Calculated properties

Task: estimate the r2SCAN+D3(BJ) result for trigonal HfSn3S3Se5 (P3m1, trigonal) (remark: without LO-TO splitting).
Answer: top optical phonon 329 cm-1

Q: What does SOGGA11 give for AlPdNiIn (F-43m) (remark: without LO-TO splitting)?
A: The top optical phonon is 198 cm-1.